First-principles data

## PbRuF7 (P-1)
r2SCAN+rVV10 results
electrons per atom (filled shells, Pb 6s): 1.9
band centre from the valence band top (filled shells, Pb 6s): -4.05 eV
electrons per atom (filled shells, Pb 6p): 0.6
band centre from the valence band top (filled shells, Pb 6p): -2.92 eV
electrons per atom (filled shells, Ru 4d): 5.2
band centre from the valence band top (filled shells, Ru 4d): -4.32 eV

## Ba6ON2F3 (C2/m)
DFT (r2SCAN) results
electrons per atom (filled shells, F 2p): 5.7
band centre from the Fermi level (filled shells, F 2p): -7.43 eV

## Ca3MoN3 (P63/m)
DFT (r2SCAN) results
electrons per atom (filled shells, Mo 4d): 4.4
band centre from the Fermi level (filled shells, Mo 4d): -4.51 eV
electrons per atom (filled shells, N 2p): 4.4
band centre from the Fermi level (filled shells, N 2p): -4.27 eV

## Sc2MnSn2 (C2/m)
DFT (r2SCAN) results
electrons per atom (filled shells, Sn 5p): 3.3
band centre from the Fermi level (filled shells, Sn 5p): -2.99 eV

## RhPdGe2 (P21/m)
DFT (r2SCAN) results
electrons per atom (filled shells, Ge 4p): 2.6
band centre from the Fermi level (filled shells, Ge 4p): -3.81 eV

## Ra2Ca2Bi2S (I4/mmm)
r2SCAN+rVV10 results
electrons per atom (filled shells, Bi 6s): 1.9
band centre from the valence band top (filled shells, Bi 6s): -9.57 eV
electrons per atom (filled shells, Bi 6p): 4.9
band centre from the valence band top (filled shells, Bi 6p): -1.07 eV
electrons per atom (filled shells, S 3p): 5.4
band centre from the valence band top (filled shells, S 3p): -3.68 eV

## PdPtTe4 (P2/m)
r2SCAN+rVV10 results
electrons per atom (filled shells, Te 5p): 4.1
band centre from the Fermi level (filled shells, Te 5p): -3.68 eV

## CH8N4O4S (P-1)
r2SCAN+rVV10 results
electrons per atom (filled shells, C 2p): 1.8
band centre from the valence band top (filled shells, C 2p): -6.10 eV
electrons per atom (filled shells, H 1s): 0.5
band centre from the valence band top (filled shells, H 1s): -7.46 eV
electrons per atom (filled shells, O 2p): 4.9
band centre from the valence band top (filled shells, O 2p): -2.46 eV

## TaMn4Ni15 (P4/mmm)
DFT (r2SCAN) results
electrons per atom (filled shells, Ta 5d): 4.1
band centre from the Fermi level (filled shells, Ta 5d): -3.73 eV
electrons per atom (filled shells, Mn 3d): 5.7
band centre from the Fermi level (filled shells, Mn 3d): -2.61 eV
electrons per atom (filled shells, Ni 3d): 8.8
band centre from the Fermi level (filled shells, Ni 3d): -2.19 eV

## Cs2K3NaI6 (C2/m)
r2SCAN+rVV10 results
electrons per atom (filled shells, Cs 5p): 6.0
band centre from the valence band top (filled shells, Cs 5p): -6.88 eV
electrons per atom (filled shells, K 3p): 6.0
band centre from the valence band top (filled shells, K 3p): -12.40 eV
electrons per atom (filled shells, I 5p): 5.7
band centre from the valence band top (filled shells, I 5p): -0.58 eV

## Bi6CdO4(PO4)4 (P-1)
DFT (r2SCAN) results
electrons per atom (filled shells, P 3p): 1.0
band centre from the valence band top (filled shells, P 3p): -5.05 eV
electrons per atom (filled shells, O 2p): 5.0
band centre from the valence band top (filled shells, O 2p): -2.76 eV

## NiPdAs (Pnma)
DFT (r2SCAN) results
electrons per atom (filled shells, As 4p): 3.6
band centre from the Fermi level (filled shells, As 4p): -4.65 eV

## HfCrAl (Imma)
DFT (r2SCAN) results
electrons per atom (filled shells, Hf 5d): 3.0
band centre from the Fermi level (filled shells, Hf 5d): -1.70 eV
electrons per atom (filled shells, Cr 3d): 5.0
band centre from the Fermi level (filled shells, Cr 3d): -2.03 eV
electrons per atom (filled shells, Al 3p): 2.5
band centre from the Fermi level (filled shells, Al 3p): -2.97 eV

## Y5Zn4In (P4/mmm)
DFT (r2SCAN) results
electrons per atom (filled shells, In 5p): 2.4
band centre from the Fermi level (filled shells, In 5p): -2.03 eV

## La7Ru2Ga2 (Imm2)
DFT (r2SCAN) results
electrons per atom (filled shells, Ga 4s): 1.2
band centre from the Fermi level (filled shells, Ga 4s): -5.73 eV
electrons per atom (filled shells, Ga 4p): 2.2
band centre from the Fermi level (filled shells, Ga 4p): -1.09 eV

## VIrPtZn (P4mm)
DFT (r2SCAN) results
electrons per atom (filled shells, Zn 3d): 10
band centre from the Fermi level (filled shells, Zn 3d): -7.45 eV

## C22H26CdN4O6 (C2)
r2SCAN+rVV10 results
electrons per atom (filled shells, N 2p): 3.9
band centre from the valence band top (filled shells, N 2p): -4.90 eV
electrons per atom (filled shells, H 1s): 0.6
band centre from the valence band top (filled shells, H 1s): -5.45 eV
electrons per atom (filled shells, Cd 4d): 10
band centre from the valence band top (filled shells, Cd 4d): -6.19 eV

## Ta4RhSi (P4/mcc)
DFT (r2SCAN) results
electrons per atom (filled shells, Ta 5d): 4.0
band centre from the Fermi level (filled shells, Ta 5d): -2.34 eV
electrons per atom (filled shells, Rh 4d): 8.1
band centre from the Fermi level (filled shells, Rh 4d): -3.66 eV
electrons per atom (filled shells, Si 3p): 3.0
band centre from the Fermi level (filled shells, Si 3p): -4.31 eV

## Ti5Nb5Sb6 (Amm2)
DFT (r2SCAN) results
electrons per atom (filled shells, Sb 5p): 3.6
band centre from the Fermi level (filled shells, Sb 5p): -4.29 eV

## Zr3CoC (Cmcm)
DFT (r2SCAN) results
electrons per atom (filled shells, Zr 4d): 3.0
band centre from the Fermi level (filled shells, Zr 4d): -1.93 eV
electrons per atom (filled shells, Co 3d): 7.8
band centre from the Fermi level (filled shells, Co 3d): -1.94 eV
electrons per atom (filled shells, C 2p): 3.3
band centre from the Fermi level (filled shells, C 2p): -2.82 eV

## BaZnInGa2 (Imm2)
DFT (r2SCAN) results
electrons per atom (filled shells, In 5p): 2.4
band centre from the Fermi level (filled shells, In 5p): -2.97 eV
electrons per atom (filled shells, Ga 4s): 1.3
band centre from the Fermi level (filled shells, Ga 4s): -5.92 eV
electrons per atom (filled shells, Ga 4p): 2.5
band centre from the Fermi level (filled shells, Ga 4p): -2.68 eV

## C6H10HgO2 (P21/c)
r2SCAN+rVV10 results
electrons per atom (filled shells, Hg 5d): 9.8
band centre from the valence band top (filled shells, Hg 5d): -5.54 eV
electrons per atom (filled shells, H 1s): 0.6
band centre from the valence band top (filled shells, H 1s): -5.06 eV
electrons per atom (filled shells, C 2p): 2.9
band centre from the valence band top (filled shells, C 2p): -4.84 eV

## Tl3La2ScS6 (C2/m)
r2SCAN+rVV10 results
electrons per atom (filled shells, Sc 3d): 1.6
electrons per atom (filled shells, S 3p): 4.7
band centre from the valence band top (filled shells, S 3p): -2.36 eV

## Ni6AlGe (P4/mmm)
DFT (r2SCAN) results
electrons per atom (filled shells, Ge 4p): 3.0
band centre from the Fermi level (filled shells, Ge 4p): -4.97 eV